DFT results

| Crystal | Symmetry | Case | Functional | Remark | Result |
|---|---|---|---|---|---|
| theta-Al2O3 | - | Ga-vacancy pair (GaAl–VO), lowest-energy configuration for each charge state | DFT (r2SCAN) | the supercell may bias an open shell's anisotropy; not checked against measurements | dE_f/dε_∥ ((001) biaxial strain, tension positive, charge state -1, EF = E_VBM) -1 meV/%; strain sensitivity of the charged-state formation energy at the VBM, q = -1, uniaxial tensile stress along [100], signed per unit tensile strain -28 meV/% |
| Ni at the coincidence-site interface formed by Mo(110) and wurtzite-type AlN(000-1) with N termination | - | 1 solute per 0.84 nm², 6:5 surface unit cell match, twist angle 19.5°, AlN strain 1.4% and -0.6% | DFT (r2SCAN) | this method missed its lab check; an idealized interface, with no sites tried inside the AlN; includes a transfer of charge that parted faces wouldn't have | ΔW_sep per solute atom (Rice-Wang), solute on the AlN fracture surface, negative for embrittlement -1.03 eV; ΔW_sep/A, solute on the AlN fracture surface -0.20 J/m^2 |
| H2 adsorbed on Al/Rh-terminated RhAl(110) precovered with 4.9 I per nm² | - | 1.01 nm² cell | rev-vdW-DF2 | - | minimum adsorbate–surface H–Rh distance 1.72 Å; intramolecular H–H bond length of the adsorbed species 0.91 Å |
| amorphous indium gallium oxide with an atomic In:Ga ratio of 3:1 | - | O atom (bonded to 3 In; 2.62 Å from the defect) at an O vacancy holding one H (charge +1; as H on metal; the missing O was bonded to 4 In; nearest metals In at 2.2 Å, In at 2.3 Å, In at 2.3 Å, In at 2.4 Å and In at 3.6 Å) | LAK on r²SCAN geometries | such values missed their lab check; a learned potential made the glass | ¹⁷O quadrupolar coupling constant C_Q 4.98 MHz |
| the reaction AlF2I* → AlF2* + I* on Al-terminated Ni2Al3(10-11) | - | - | r²SCAN+rVV10//rev-vdW-DF2 | the same calculation in rev-vdW-DF2 missed its lab check | activation energy from the adsorbed reactant 0.33 eV; ETS relative to the gas-phase reactant -2.55 eV |
| amorphous indium gallium oxide with an atomic In:Ga ratio of 1:5 | - | Ga atom (bonded to 5 O; 2.71 Å from the defect) at interstitial H (charge -1; as a hydroxyl; nearest metals Ga at 2.6 Å, Ga at 2.6 Å, Ga at 2.7 Å, Ga at 2.8 Å and Ga at 3.0 Å) | HSE06 on r²SCAN geometries | such values missed their lab check; a learned potential made the glass; metals trap two of the electrons, and in HSE06 such forms are almost never as stable as charge +1; includes a lasting rearrangement of the glass | ⁷¹Ga quadrupole coupling constant (C_Q) -16.0 MHz |
| gas-phase reaction Mo(N(CH3)2)4 + cyclo[NHSiH2NHSiH2] → Mo(cyclo[NSiH2NHSiH2])(N(CH3)2)3 + HN(CH3)2 | - | second reactant: a molecular model of a silazane ring of two Si; surface modeled: silicon nitride | PW6B95-D3(BJ)//ωB97X-D3(BJ) | not checked against measurements; a structure keeps a stray imaginary mode | ΔH‡(298 K) relative to separated reactants on the singlet surface 41.3 kJ mol⁻¹ |
| bixbyite In2O3 | - | Re-on-In substitution (ReIn), In site, CN = 6 (O), d_avg = 2.18 Å, M = 2 μB (q = +2), 3 μB (q = +1), metastable at q = +2 | DD-r²SCAN | the host also self-traps holes; such barriers missed their lab check, and real ones can be far lower | Marcus hole-capture barrier, q = +1 0.32 eV |
| bare (10-10)-oriented β-Si3N4 surface | - | surface N atom (bonded to 3 Si; 2.0 Å below the adsorbate-free surface's top heavy atom; N-Si 1.74 to 1.78 Å; one of 2 alike) beside reacted InMe3 (split into CH3In (on N) and 2 × CH3 (on Si)), coverage = 0.76/nm2 | PBEsol ΔSCF on r²SCAN+rVV10 geometries | its lab check passed, but had no case like this; other products may be lower | N 1s core-level binding energy (CLBE, from the surface's pre-adsorption vacuum level, aligned to one measured peak) 403.53 eV; N 1s binding energy shift relative to the substrate peak -0.13 eV |
| bare tetragonal SrTiO3(001), TiO2-ended | - | ordered monolayer of the amine C12H27N (R-NH2 → RNH2*, R = dodecyl), 4.95 molecules per nm², 3 per cell | rev-vdW-DF2 | this kind of calculation missed its lab check | monolayer thickness d between the uppermost atoms of the uncoated substrate and of the molecules, neglecting H 15.7 Å |
| gaseous TeMePh | - | name: methyl(phenyl)tellurium | B2GP-PLYP-D3(BJ)//ωB97X-D3(BJ) | not checked against measurements | IE_v 7.44 eV; IE_ad 7.42 eV |
| hydroxylated monoclinic ZrO2 (-111) facet with 4.5 μ-OH groups per nm² | - | surface Zr atom (bonded to 6 O, and to F of the adsorbate; 1.5 Å below the adsorbate-free surface's top heavy atom; one of 2 alike) beside intact adsorbed WF6, coverage = 0.75/nm2 | r²SCAN ΔSCF on r²SCAN+rVV10 geometries | its lab check passed, but had no case like this; its calibration, in a metal, may not carry over; a bond of the surface opens; less sure for a transition metal in a compound | Zr 3d5/2 core-level binding energy (CLBE, from the surface's pre-adsorption vacuum level, aligned to one measured peak) 186.31 eV |
| Sc2O3 (bixbyite), (111) surface, no adsorbates | - | reaction Sc(CH3COO)2* + CH3COOH(g) → Sc(CH3COO)3* + H* (on O) at a top Sc atom (originally bonded to 5 O), in-plane supercell area: 1.67 nm2 | ωB97M-V//r²SCAN+rVV10 | not checked against measurements; a state may be metastable | reaction energy of the ligand's uptake -2.03 eV |
| amorphous InGaZnO4 quenched at 3 K/ps | - | O atom (bonded to 1 In and 2 Ga; to 2 Ga and 1 Zn without the defect; 2.04 Å from the defect) at an O vacancy (charge +2; the missing O was bonded to 2 Ga and 2 Zn; nearest metals Ga at 2.1 Å, Zn at 2.2 Å, Zn at 2.3 Å, Ga at 2.4 Å and In at 3.4 Å) | HSE06 on r²SCAN geometries | such values missed their lab check; a learned potential made the glass; the sign means little, as η is near 1 | ¹⁷O quadrupolar coupling constant C_Q 4.15 MHz |
| Si | - | Ge-Zn pair (GeSi–ZnSi), total spin moment of 2 μB in the 0 charge state and 1 μB in the -1 charge state | DD-r²SCAN | the spin is unsure | offset ΔQ of the potential energy curve minima for charge states 0 and -1 1.24 amu^½ Å; maximum displacement of any atom between the q = 0 and q = -1 geometries 0.08 Å |
| the gas-phase protolysis MoI4 + N2H4 → Mo(NH2NH)I3 + HI | - | - | PW6B95-D3(BJ)//ωB97X-D3(BJ) | the same calculation in ωB97M-V missed its lab check on activation energies; the saddle lies below the separated products | ΔH‡(298 K) relative to separated reactants on the triplet surface -3.1 kJ mol⁻¹ |
| SiO2 layer on the 4H-SiC(11-20) surface | - | Si vacancy (charge -3; spin moment 1 μB; 5.3 Å into the 4H-SiC from the interface; nearest its centre are C at 2.0 Å, C at 2.0 Å and C at 2.1 Å) in a stack | PBEsol on HSE06 geometries | atoms' shifts narrowly missed their lab check; one small model of the interface | defect-induced C 1s core-level binding energy shift (initial-state approximation, single atom at 2.0 Å from the defect centre, lower-valued of 2 groups there) -2.58 eV; defect-induced C 1s BE shift without final-state effects (one atom 2.0 Å from the defect center, higher signed value of the 2 site types there) -2.46 eV; defect-induced C 1s core-level binding energy shift (initial-state approximation, single atom at 2.1 Å from the defect centre, lower-valued of 2 groups there) -2.65 eV; defect-induced C 1s BE shift without final-state effects (one atom 2.1 Å from the defect center, higher signed value of the 2 site types there) -1.21 eV; mean initial-state Si 2p core-electron binding energy shift (ΔCEBE) induced by the defect on 7 atoms lying 3.0 Å from its centre -1.43 eV; defect-induced ΔEB(Si 2p) (initial state, one atom 3.1 Å from the defect center, 3rd highest of 3 distinct values there) -1.65 eV |
| α-cristobalite SiO2(101) with 4.9 single silanols per nm² | - | reaction O-AlMe2* + glycol → O-AlMe(OCH2CH2OH)* + CH4 (co-reactant's ligand exchange; following O-H* + AlMe3 → O-AlMe2* + CH4; the grafted Al is bonded to one O and one OH of the surface), 1.63 nm² cell | RPBE//r²SCAN+rVV10 | not checked against measurements; includes a rearrangement of the surface | binding energy of the reactant to the surface (negative if bound) -0.66 eV |
| single Al adatom at an Ag-substituted B-type step of Al(111), with every second edge atom replaced by Ag | - | - | transition-state theory on RPBE with r²SCAN+rVV10's prefactor | the same calculation in r2SCAN+rVV10 missed its lab check on barriers; the adatom is metastable, as it's lower once it enters or rearranges the surface; the added element's arrangement is assumed; the prefactor is assumed, and may be tenfold off; only a scale, as the barrier is under 3 kT | push-out rate per path for descending the step at 250 °C 1.6e+11 s⁻¹; push-out rate per path for descending the step at 400 °C 2.9e+11 s⁻¹ |
| one additional F atom incorporated in an amorphous Ta4N matrix | - | individual cell, minimum-energy site, local environment: Ta at 2.21, 2.23, 2.49, 2.55 Å | DFT (r2SCAN) | a most stable site has a host atom moved to another place, and a lower one may have been missed; a learned potential made the glass | frequency of the lowest of three localized F vibrations with the host held fixed 149 1/cm; intermediate of the three vibrational eigenfrequencies of the F atom in a static host 215 1/cm; highest of the three normal-mode frequencies of fluorine in a rigid host 337 1/cm |
| interstitial Mn in organosilicate glass (SiCOH) with CH2 making up a quarter of the inter-silicon bridges | - | mean of per-cell minimum-energy sites | DFT (r2SCAN) | not checked against measurements; the glass is a bond-switching model | (+1/+2) CTL above the VBM 1.99 eV; (0/+1) CTL above the VBM 2.26 eV |
| indium arsenide InAs | #216 | stretched equally in all directions within (100), thickness unconstrained | DFT (r2SCAN) | - | ΔV/V0 at 22% biaxial strain -20.3 % |
| CoSi2(111) (bare, Si-Co-Si termination) | - | surface Co atom (bonded to H and 7 Si, and to C of the adsorbate; 0.4 Å below the adsorbate-free surface's top heavy atom) beside intact adsorbed NiCp2, coverage = 0.91/nm2 | PBEsol ΔSCF on r²SCAN+rVV10 geometries | its lab check passed, but had no case like this; partly dissociated, with a bond stretched by over 18% | Co 2p3/2 binding energy shift relative to the substrate peak -0.09 eV |
| clean Si0.5Ge0.5(100)-p(2×2) with buckled dimers | - | C atom (in C2H5Zn; bonded to 3 H and C) of reacted ZnEt2 (split into C2H5Zn (on Ge) and C2H5 (on Si)), coverage = 0.82/nm2 | PBEsol ΔSCF on r²SCAN+rVV10 geometries | not checked against measurements; one random arrangement of the alloy; other products may be lower | ΔEB(C 1s) versus C bonded to 3 H and C in ZnEt2 vapour -1.01 eV |